Simulation summary

## formation of the CH2ClCH2⁺/Cl⁻ ion pair (cation rearranged) in electron collisions with free CH2ClCH2Cl molecules, parent molecule: 1,2-dichloroethane
CCSD(T)//ωB97X-D3(BJ) results
remark: not checked against measurements
thermodynamic threshold energy at 0 K: 7.68 eV

## gas-phase dissociative ionization e⁻ + AlH(iPr) → Al(iPr)⁺ + H + 2 e⁻
r2SCAN-D4//ωB97X-D3(BJ) results
remark: not checked against measurements
thermodynamic threshold energy at 0 K: 9.24 eV

## dissociative electron attachment to gas-phase AuF yielding F⁻ and Au
CCSD(T)//ωB97X-D3(BJ) results
remark: not checked against measurements
thermodynamic threshold energy at 0 K: -0.35 eV

## gas-phase ion-pair formation e⁻ + Ga(O)Me → GaO⁻ + CH3⁺ + e⁻
B2GP-PLYP-D3(BJ)//ωB97X-D3(BJ) results
remark: not checked against measurements
thermodynamic threshold energy at 0 K: 10.14 eV

## gas-phase electron-impact dissociative ionization e + IrO2Cl2 → IrO2Cl⁺ + Cl + 2e
B2GP-PLYP-D3(BJ)//ωB97X-D3(BJ) results
remark: not checked against measurements; spin-contaminated
thermodynamic threshold energy at 0 K: 11.74 eV

## gas-phase dissociative electron attachment e⁻ + Si(NEtMe)(OMe)3 → Si(OMe)3 + NEtMe⁻
r2SCAN-D4//ωB97X-D3(BJ) results
remark: not checked against measurements
thermodynamic threshold energy at 0 K: 3.47 eV

## WO2⁻ formation through loss of neutral OH in DEA to gaseous WO2(OH)
CCSD(T)//ωB97X-D3(BJ) results
remark: not checked against measurements; spin-contaminated
thermodynamic threshold energy at 0 K: 3.16 eV

## the gas-phase dissociative ionization e⁻ + WOF4(OMe2) → WOF3(OMe2)⁺ + F + 2 e⁻
ωB97M-V//ωB97X-D3(BJ) results
remark: not checked against measurements
thermodynamic threshold energy at 0 K: 12.52 eV

## gas-phase dissociative electron attachment e⁻ + Pt(MeCp)Me → Pt(MeCp)⁻ (rearranged) + CH3
r2SCAN-D4//ωB97X-D3(BJ) results
remark: not checked against measurements; a ground state's spin is unsure
thermodynamic threshold energy at 0 K: 1.31 eV

## gas-phase DEA reaction SiFI3 + e⁻ → SiFI2 + I⁻
r2SCAN-D4//ωB97X-D3(BJ) results
remark: not checked against measurements
thermodynamic threshold energy at 0 K: -0.13 eV

## the gas-phase ion-pair formation e⁻ + InH(OMe)2 → In(OMe)2⁺ + H⁻ + e⁻
B2GP-PLYP-D3(BJ)//ωB97X-D3(BJ) results
remark: not checked against measurements
thermodynamic threshold energy at 0 K: 9.64 eV

## the gas-phase ion-pair formation e⁻ + CoClBr2 → CoClBr⁺ + Br⁻ + e⁻
B2GP-PLYP-D3(BJ)//ωB97X-D3(BJ) results
remark: not checked against measurements
thermodynamic threshold energy at 0 K: 8.70 eV

## gas-phase electron-impact dissociative ionization e + InCl(PH3) → In(PH3)⁺ + Cl + 2e
ωB97M-V//ωB97X-D3(BJ) results
remark: not checked against measurements
thermodynamic threshold energy at 0 K: 9.70 eV

## formation of the Al(NiPr2)⁺/H⁻ ion pair in electron collisions with free AlH(NiPr2) molecules
ωB97M-V//ωB97X-D3(BJ) results
remark: not checked against measurements
thermodynamic threshold energy at 0 K: 8.31 eV

## gas-phase dissociative ionization e⁻ + EtNH2 → NH2CH2CH2⁺ (rearranged) + H + 2 e⁻, parent molecule: ethylamine
B2GP-PLYP-D3(BJ)//ωB97X-D3(BJ) results
remark: this method's mean absolute error is over its lab check's limit
thermodynamic threshold energy at 0 K: 9.43 eV

## gas-phase dissociative electron attachment e⁻ + ZnCl2(OMe2) → ZnCl2⁻ + Me2O
B2GP-PLYP-D3(BJ)//ωB97X-D3(BJ) results
remark: not checked against measurements
thermodynamic threshold energy at 0 K: -0.31 eV